Computed values

Q: What does LDA on r2SCAN+rVV10 geometries give for a N vacancy at the 180° domain wall on (213̄0) in wurtzite AlN (an IDB* with a kink every 2½ cells, whose step moves those kinks, at +2% biaxial strain across the polar axis, charge +1, one defect per 82 Å² of wall) (remark: not checked against measurements)?
A: The domain-wall motion barrier without the defect, for the same wall area is 0.779 eV.

Task: estimate the HSE06 on r2SCAN+rVV10 geometries result for an La_Hf + V_O complex at the (010)-plane 180° domain wall in Pca2₁ orthorhombic HfO₂ (with the tetragonal pattern reversed and the polar layers in register, which is locally Pbca, charge +1, defect at (0, 0, 0) and (-0.25, -0.25, 0.25) of the non-polar parent's cell, 3-fold O site, one defect per 53 Å² of wall, wall moving with oxygen crossing the cation plane) (remark: not checked against measurements).
Answer: domain-wall motion barrier without the defect, for the same wall area 0.930 eV

Task: estimate the PBEsol on r2SCAN+rVV10 geometries result for a vacancy–impurity pair (Al vacancy, O on the N site) at the 180° (101̄0) domain wall in wurtzite-phase AlN (the zigzag inversion boundary IDB*, charge -2, defect at (0.333, 0.667, 0) and (0.333, 0.667, -0.5) of the non-polar parent's cell, one defect per 93 Å² of wall, wall moving held flat) (remark: not checked against measurements).
Answer: domain-wall motion barrier without the defect, for the same wall area 2.868 eV

Q: What does PBEsol on r2SCAN+rVV10 geometries give for Si in place of Al at the 180° domain wall on (21-30) in wurtzite AlN (an IDB* with a kink every 2½ cells, whose step moves those kinks, at +4% biaxial strain across the polar axis, charge +1, one defect per 83 Å² of wall) (remark: not checked against measurements)?
A: The domain-wall motion barrier without the defect, for the same wall area is 0.581 eV.

Q: What does HSE06 on r2SCAN+rVV10 geometries give for a proton bound to N at the 180° domain wall on (21-30) in wurtzite GaN (an IDB* with a kink every 2½ cells, whose step moves those kinks, charge +1, one defect per 87 Å² of wall) (remark: not checked against measurements)?
A: The domain-wall motion barrier without the defect, for the same wall area is 1.137 eV.

Q: What does PBEsol on r2SCAN+rVV10 geometries give for Al replacing Ti at the 180° (100) DW in tetragonal-phase PbTiO₃ (with a and b clamped to SrTiO3, charge -1, defect at (0.5, 0.5, 0.5) of the non-polar parent's cell, one defect per 65 Å² of wall, wall moving held flat) (remark: not checked against measurements)?
A: The domain-wall motion barrier without the defect, for the same wall area is 0.317 eV.

Task: estimate the PBEsol on r2SCAN+rVV10 geometries result for a vacancy of O at the 180° domain wall on (010) in polar orthorhombic (Pca21) Hf0.5Zr0.5O2 (with the tetragonal pattern reversed and the polar layers in register, which is locally Pbca, cations ordered in planes that alternate along c, charge +1, defect at (0.25, 0.75, 0.25) of the non-polar parent's cell, 3-fold O site, one defect per 53 Å² of wall, wall moving with oxygen crossing the cation plane) (remark: not checked against measurements).
Answer: domain-wall motion barrier without the defect, for the same wall area 0.729 eV

Task: estimate the r2SCAN+rVV10 result for an La_Zr + V_O complex at the (010)-plane 180° domain wall in Pca2₁ orthorhombic ZrO₂ (with the tetragonal pattern reversed and the polar layers in register, which is locally Pbca, charge +1, defect at (0, 0, 0) and (0.25, -0.25, 0.25) of the non-polar parent's cell, 3-fold O site, one defect per 54 Å² of wall, wall moving with oxygen crossing the cation plane) (remark: not checked against measurements).
Answer: domain-wall motion barrier without the defect, for the same wall area 0.656 eV

Task: estimate the r2SCAN+rVV10 result for a vacancy of O at the 180° domain wall on (11-20) in R3c LiNbO3 (the Y wall, charge +2, defect at (0.25, 0.625, 0.875) of the non-polar parent's rhombohedral cell, one defect per 82 Å² of wall) (remark: not checked against measurements).
Answer: domain-wall motion barrier without the defect, for the same wall area 0.212 eV

Task: estimate the r2SCAN+rVV10 result for F in place of O at the 180° domain wall on (010) in polar orthorhombic (Pca21) HfO2 (with the tetragonal pattern reversed and the polar layers in register, which is locally Pbca, charge +1, defect at (0.25, 0.75, 0.25) of the non-polar parent's cell, 3-fold O site, one defect per 53 Å² of wall, wall moving with oxygen crossing the cation plane) (remark: not checked against measurements).
Answer: domain-wall motion barrier without the defect, for the same wall area 0.826 eV

Q: What does LDA on r2SCAN+rVV10 geometries give for a proton sitting on O at the 180° domain wall parallel to (010) in the polar orthorhombic Pca2₁ phase of Hf₀.₅Zr₀.₅O₂ (with the tetragonal pattern reversed and the polar layers in register, which is locally Pbca, cations ordered in planes that alternate along c, charge +1, defect at (0.25, 0.75, 0.25) of the non-polar parent's cell, 3-fold O site, one defect per 53 Å² of wall, wall moving with oxygen crossing the cation plane) (remark: not checked against measurements)?
A: The domain-wall motion barrier without the defect, for the same wall area is 0.766 eV.

Task: estimate the LDA on r2SCAN+rVV10 geometries result for a proton sitting on O at the 180° domain wall parallel to (010) in the polar orthorhombic Pca2₁ phase of ZrO₂ (with the tetragonal pattern kept and the polar layers in register, charge +1, defect at (0.25, 0.75, 0.25) of the non-polar parent's cell, 3-fold O site, one defect per 54 Å² of wall, wall moving with oxygen staying in its cation tetrahedron) (remark: not checked against measurements).
Answer: domain-wall motion barrier without the defect, for the same wall area 0.174 eV